DFT results

Within vdW-DF3-opt1, In₆Ga₂Bi [No. 12] (remark: doubtful) is found to have a density of states within about 0.2 eV of the Fermi energy of 0.430 states/eV per atom.

The (100) surface of ZrRh2 [Pnma] (8.3 Å film) was studied in r2SCAN meta-GGA, where its density of states within about 0.2 eV of the Fermi energy equals 0.745 states/eV per atom.